BEEF-vdW on rev-vdW-DF2 geometries predicts that an ordered monolayer of the aminosilane C6H17NSi (O-H* + R-SiMe2(NMe2) → O-SiMe2R* + HNMe2, R = ethyl) on hydroxylated α-Al2O3(0001), with 15.3 bridging OH per nm² (2.56 molecules per nm², 2 per cell) (remark: not checked against measurements) has a SAM formation energy per molecule vs the unfunctionalized surface and gas-phase precursor (negative if exothermic) of -0.29 eV. rev-vdW-DF2 gives an ordered monolayer of the phosphonic acid C6H7O3P (R-PO(OH)2 → RPO3* + H2, R = phenyl) on bare Mo(110) (4.77 molecules per nm², 2 per cell) (remark: not checked against measurements) a SAM formation energy per molecule vs the unfunctionalized surface and gas-phase precursor (negative if exothermic) of -3.26 eV, an energy change per unit area on reaction of the gas with the uncoated surface (negative if energy is released) of -15.5 eV/nm² and a substrate workfunction (WF) before SAM deposition of 4.84 eV. rev-vdW-DF2 predicts that an ordered monolayer of the silanetriol C7H10O3Si (O-H* + R-Si(OH)3 → O-Si(OH)2R* + H2O, R = benzyl) on silanol-terminated (101) alpha-cristobalite SiO2 with 4.9 Q³ Si-OH sites per nm² (4.9 molecules/nm², 2 per cell) (remark: not checked against measurements; the silanes aren't cross-linked) has a SAM formation energy per molecule vs the unfunctionalized surface and gas-phase precursor (negative if exothermic) of -0.89 eV and an energy change per unit area on reaction of the gas with the uncoated surface (negative if energy is released) of -4.4 eV/nm². rev-vdW-DF2 predicts that an ordered monolayer of the phosphonic acid C11H25O4P (R-PO(OH)2 → RPO3H* + ½ H2, R = 11-hydroxyundecyl) on bare Co(0001) substrate (3.81 molecules/nm², 1 per cell) (remark: not checked against measurements) has a SAM formation energy per molecule vs the unfunctionalized surface and gas-phase precursor (negative if exothermic) of -2.57 eV, an energy change per unit area on reaction of the gas with the uncoated surface (negative if energy is released) of -9.8 eV/nm² and a substrate workfunction (WF) before SAM deposition of 5.22 eV. rev-vdW-DF2 predicts that an ordered monolayer of the alkyne C14H26 (R-C≡CH → RCC* + ½ H2, R = dodecyl) on bare W(110) substrate (4.72 molecules/nm², 1 per cell) (remark: not checked against measurements) has a SAM formation energy per molecule vs the unfunctionalized surface and gas-phase precursor (negative if exothermic) of -4.63 eV, an energy change per unit area on reaction of the gas with the uncoated surface (negative if energy is released) of -21.8 eV/nm² and a substrate workfunction (WF) before SAM deposition of 5.07 eV. rev-vdW-DF2 gives an ordered monolayer of the carboxylic acid C19H38O2 (R-COOH → RCOO* + ½ H2, R = octadecyl) on bare Ta(110) substrate (4.35 molecules/nm², 1 per cell) (remark: not checked against measurements; a carboxylate has bent over, and binds through its carbon too) a SAM formation energy per molecule vs the unfunctionalized surface and gas-phase precursor (negative if exothermic) of -4.74 eV and an energy change per unit area on reaction of the gas with the uncoated surface (negative if energy is released) of -20.6 eV/nm². rev-vdW-DF2 gives an ordered monolayer of the thiol C8H18S (R-SH → RS* + ½ H2, R = octyl) on bare Au(111) (4.58 molecules per nm², 1 per cell) (remark: not checked against measurements; without the metal adatoms that real thiolates bind; without the herringbone reconstruction) a SAM formation energy per molecule vs the unfunctionalized surface and gas-phase precursor (negative if exothermic) of -1.17 eV and an energy change per unit area on reaction of the gas with the uncoated surface (negative if energy is released) of -5.4 eV/nm². BEEF-vdW on rev-vdW-DF2 geometries predicts that an ordered monolayer of the phosphonic acid C10H6F17O3P (R-PO(OH)2 → RPO3H* + ½ H2, R = 1H,1H,2H,2H-perfluorodecyl) on bare Cu(100) substrate (3.16 molecules/nm², 1 per cell) (remark: not checked against measurements) has a SAM formation energy per molecule vs the unfunctionalized surface and gas-phase precursor (negative if exothermic) of -1.92 eV and a substrate workfunction (WF) before SAM deposition of 4.73 eV. rev-vdW-DF2 gives an ordered monolayer of the phosphonic acid C12H27O3P (R-PO(OH)2 → RPO3H* + ½ H2, R = dodecyl) on bare Rh(111) substrate (4.6 molecules/nm², 2 per cell) (remark: not checked against measurements) a SAM formation energy per molecule vs the unfunctionalized surface and gas-phase precursor (negative if exothermic) of -2.36 eV, an energy change per unit area on reaction of the gas with the uncoated surface (negative if energy is released) of -10.9 eV/nm² and a substrate workfunction (WF) before SAM deposition of 5.46 eV. rev-vdW-DF2 predicts that an ordered monolayer of the sulfonic acid C12H26O3S (R-SO3H → RSO3* + ½ H2, R = dodecyl) on bare Ru(0001) substrate (3.17 molecules/nm², 1 per cell) (remark: not checked against measurements) has a SAM formation energy per molecule vs the unfunctionalized surface and gas-phase precursor (negative if exothermic) of -2.61 eV, an energy change per unit area on reaction of the gas with the uncoated surface (negative if energy is released) of -8.3 eV/nm² and a substrate workfunction (WF) before SAM deposition of 5.34 eV. r²SCAN+rVV10 on rev-vdW-DF2 geometries gives an ordered monolayer of the thiol C12H23F3S (R-SH → RS* + H*, R = 12,12,12-trifluorododecyl, H* on a surface anion) on (001) face of bare monoclinic HfO2 (3.79 molecules/nm², 1 per cell) (remark: not checked against measurements) a SAM formation energy per molecule vs the unfunctionalized surface and gas-phase precursor (negative if exothermic) of -2.75 eV. r²SCAN+rVV10 on rev-vdW-DF2 geometries predicts that an ordered monolayer of the phosphonic acid C12H27O3P (R-PO(OH)2 → RPO3H* + ½ H2, R = dodecyl) on bare Ir(111) substrate (3.93 molecules/nm², 1 per cell) (remark: not checked against measurements; a thicker slab probably binds a little more strongly) has a SAM formation energy per molecule vs the unfunctionalized surface and gas-phase precursor (negative if exothermic) of -2.49 eV. optB88-vdW on rev-vdW-DF2 geometries predicts that an ordered monolayer of the thiol C4H10S (R-SH → RS* + H*, R = butyl, H* on a surface anion) on uncoated Cu2O(111) substrate (3.23 molecules/nm², 1 per cell) (remark: not checked against measurements; a non-stoichiometric surface may be more stable; includes a rearrangement of the surface) has a SAM formation energy per molecule vs the unfunctionalized surface and gas-phase precursor (negative if exothermic) of -2.15 eV. r²SCAN+rVV10 on rev-vdW-DF2 geometries predicts that an ordered monolayer of the phosphonic acid C12H11O3P (R-PO(OH)2 → RPO3H* + ½ H2, R = biphenyl-4-yl) on bare TiN(100) (3.74 molecules per nm², 1 per cell) (remark: not checked against measurements) has a SAM formation energy per molecule vs the unfunctionalized surface and gas-phase precursor (negative if exothermic) of -4.09 eV and a substrate workfunction (WF) before SAM deposition of 2.79 eV. r²SCAN+rVV10 on rev-vdW-DF2 geometries predicts that an ordered monolayer of the sulfonic acid C18H38O3S (R-SO3H → RSO3* + H*, R = octadecyl, H* on a surface anion) on clean TiO2 anatase (101) (3.45 molecules/nm², 2 per cell) (remark: not checked against measurements) has a SAM formation energy per molecule vs the unfunctionalized surface and gas-phase precursor (negative if exothermic) of -3.38 eV. rev-vdW-DF2 gives an ordered monolayer of the carboxylic acid C7H6O2 (R-COOH → RCOO* + H*, R = phenyl, H* on a surface anion) on (001) face of bare monoclinic WO3 (1.84 molecules/nm², 1 per cell) (remark: not checked against measurements; protons moved, so the layer isn't quite the equation's product) a SAM formation energy per molecule vs the unfunctionalized surface and gas-phase precursor (negative if exothermic) of -1.39 eV and an energy change per unit area on reaction of the gas with the uncoated surface (negative if energy is released) of -2.6 eV/nm². BEEF-vdW on rev-vdW-DF2 geometries predicts that an ordered monolayer of the phosphonic acid C10H6F17O3P (R-PO(OH)2 → RPO3H* + ½ H2, R = 1H,1H,2H,2H-perfluorodecyl) on bare Ag(111) substrate (3.47 molecules/nm², 1 per cell) (remark: not checked against measurements) has a SAM formation energy per molecule vs the unfunctionalized surface and gas-phase precursor (negative if exothermic) of -1.58 eV and a substrate workfunction (WF) before SAM deposition of 4.68 eV.